- AlN(0001) with 3/4 ML of F (1 ML = one per top-layer Al atom), surface Al atom (bonded to 3 N and F; 1.8 Å below the adsorbate-free surface's top heavy atom) beside intact adsorbed HNMe2, areal coverage of 1.00 per square nanometer: r²SCAN+rVV10 (remark: the slab has an unscreened polarization field; a bond of the surface opens) length of the shortest aluminum–nitrogen bond 1.86 angstrom, length of the longest aluminum–nitrogen bond 1.92 angstrom, r(Al-F) 1.91 angstrom